{"compound": "gaseous Ti(CF3)4", "system": "name: tetrakis(trifluoromethyl)titanium", "method": "B2GP-PLYP-D3(BJ)//ωB97X-D3(BJ)", "remark": "not checked against measurements", "vertical electron affinity [eV]": 3.26, "adiabatic electron affinity [eV]": 3.95, "anion vertical detachment energy [eV]": 4.48}
{"compound": "gaseous Fe(CO)(NO)2", "system": "name: carbonyldinitrosyliron", "method": "B2GP-PLYP-D3(BJ)//ωB97X-D3(BJ)", "remark": "not checked against measurements", "vertical electron affinity [eV]": 0.96}
{"compound": "gaseous Cu(O2CH)2", "system": "name: bis(formato)copper", "method": "CCSD(T)//ωB97X-D3(BJ)", "remark": "not checked against measurements", "vertical electron affinity [eV]": 1.68, "adiabatic electron affinity (the anion is rearranged) [eV]": 2.91, "anion vertical detachment energy (the anion is rearranged) [eV]": 4.49}
{"compound": "gaseous Si2Br6", "system": "name: hexabromodisilane", "method": "CCSD(T)//ωB97X-D3(BJ)", "remark": "not checked against measurements", "vertical electron affinity [eV]": -0.11, "adiabatic electron affinity [eV]": 1.46, "anion vertical detachment energy [eV]": 2.74}